Simulation summary

Sc5Al3N8 in Pmmm, orthorhombic | r²SCAN | formation energy -1.8 eV atom⁻¹
Ru2Ni3Al3Si2 in Amm2, orthorhombic | revTPSS (remark: doubtful: it includes the strain energy of another functional's geometry) | formation energy -0.7 eV atom⁻¹
Pd6AgAlGa in Fmm2, orthorhombic | r²SCAN | formation energy -0.5 eV atom⁻¹
IrCuAl2 in Cmme, orthorhombic | r²SCAN | formation energy -0.7 eV atom⁻¹
Ta3Mo5 in Im-3m, cubic | r²SCAN+SOC | formation energy -0.2 eV atom⁻¹
CaMg2Cu2 in C2/m, monoclinic | SevenNet-l3i5 (machine-learned potential) | formation energy -0.1 eV atom⁻¹
Sc2Te3 in Immm, orthorhombic | r²SCAN | formation energy -1.4 eV atom⁻¹
Cs2TlVSe4 in I-42m, tetragonal | r²SCAN-L (remark: doubtful: it includes the strain energy of another functional's geometry) | formation energy -1.0 eV atom⁻¹
PbSn5Se2S4 in C2 | mBEEF | formation energy -0.4 eV atom⁻¹
BaIrSO in P21/m, monoclinic | GGA-PBEsol | formation energy -1.3 eV atom⁻¹
Sc6IrO12 in R-3, rhombohedral | r²SCAN+D3(BJ) | formation energy -3.2 eV atom⁻¹
Pb5SnS3Se3 in P3m1, trigonal | AM05 (remark: doubtful: it includes the strain energy of another functional's geometry) | formation energy -0.5 eV atom⁻¹
AgAu5Cu in Imm2, orthorhombic | PET-OMat-S (machine-learned potential) | formation energy 0.0 eV atom⁻¹
ScTeSe4 in C2/m, monoclinic, sheet, 1-layer | HSE06+D3(BJ) (remark: doubtful: it includes the strain energy of another functional's geometry) | formation energy -0.6 eV atom⁻¹
Zn2SnGeO6 in R3, rhombohedral | GGA-PBEsol | formation energy -1.6 eV atom⁻¹
Cd2AgInS4 in Cm, monoclinic | HSE | formation energy -0.6 eV atom⁻¹